Ga₅Al₃Se₅S₃ (P3m1, No. 156), uniaxial strain ∥ [1-100]: +1.5%; HSE06+D3; computed band gap 1.83 eV
AgC2N3 (Pnma); HSE12s; computed band gap 4.94 eV